Compound & Symmetry & System & Functional & Remark & Result \\
\hline
wurtzite GaN & P63mc & Mn on Ga's site next to interstitial F, charge -1, spin 2, about Cs symmetry, nucleus: F with 1 Mn at 1.82 Å and 2 Ga at 2.04 Å, part of the defect, 1.82 Å from the atom with the most spin & HSE06 hybrid DFT & in a test radical the isotropic part was over 25% off the all-electron value & Fermi contact hyperfine constant for ¹⁹F 3.94 MHz; anisotropic hf coupling A_aniso of ¹⁹F (A∥ = A_iso + 2A_aniso) -10.8 MHz \\
a-InGaZnO4 with 6.9 surface OH sites per nm² & - & band of the scissor of CH2 bonded to C and Zn (one mode per cell) at the reacting site after the step O-H* + ZnEt2 → O-ZnEt* + C2H6, cell covering 1.2 square nanometres & DFT (PBEsol) & not checked against measurements; one small patch, and a learned potential made the glass; the product may have lower forms; rough, from few k-points & in-plane infrared intensity Ix + Iy per cell 0.1 km/mol \\
corundum (aluminum(III) oxide) & - & Zr on the Al site adjacent to Zr on the Al site, charge -1, spin 1/2, about Ci symmetry, nucleus: Zr with 6 O at 2.07 to 2.23 Å, part of the defect and with the most spin, mean of 2 alike & HSE06 hybrid DFT & not checked against measurements; the sign means little, as η is near 1 & ⁹¹Zr quadrupole coupling constant CQ 27.3 MHz; ηQ 0.95 \\
bixbyite diindium trioxide & Ia-3 & F on the O site adjacent to Si on the In site, charge +2, C1 symmetry, local vibrational mode: the 2nd highest of 5 & r2SCAN meta-GGA & - & kinetic energy distribution (KED) fraction for the more strongly contributing of 2 O atoms located 1.70 Å from the defect Si 0.35; mode kinetic energy fraction on the defect Si 0.35; proportion of the vibrational mode's kinetic energy carried by an O neighbour 1.70 Å away from the Si of the defect (lesser share of 2 such neighbours) 0.14; fraction of the mode's kinetic energy on one O atom 1.69 Å from the defect Si atom 0.08; angular deviation from ⟨100⟩ of the motion of the silicon atom in the defect 26 degrees \\
the reaction Si2H6* → 2 SiH3* on Rh(111) precovered with 1.3 hfac per nm² & - & 1.57 nm² cell, hfac: hexafluoroacetylacetonate & rev-vdW-DF2 & this method missed its lab check on clean surfaces' barriers; the path may rise further; only an estimate, as no saddle converged; further bonds break past the saddle & Ea,rev (from separately adsorbed products) 4.80 eV; transition-state energy relative to the gas-phase reactant -0.12 eV \\
product complex of the gas-phase protolysis Ti(N(CH3)2)2Cl2 + CH3OH → Ti(N(CH3)2)(CH3O)Cl2 + HN(CH3)2 & - & multiplicity: singlet & ωB97M-V//ωB97X-D3(BJ) & not checked against measurements & H_rel (298 K, separated reactants as zero) -116.1 kJ mol⁻¹ \\
individual Cr atom on the (0001) surface of Os & - & - & DFT (PBEsol) & the same calculation in r2SCAN+rVV10 missed its lab check on barriers; functionals disagree on its spin & hopping barrier along the easiest diffusion direction 0.386 eV \\
the reaction Ni(acac)2(g) + 13/11 SiH4(g) → Ni(s) + 13/11 SiH3OC(CH3)(CHC(CH3)(O))(g) + 4/11 CH3C(CH2)OH(g) + 13/11 C2H4(g) + 7/11 CO2(g) & - & acac: acetylacetonate & ωB97M-V with measured sublimation enthalpies & this method missed its lab check & enthalpy of reaction at 298 K -0.22 eV \\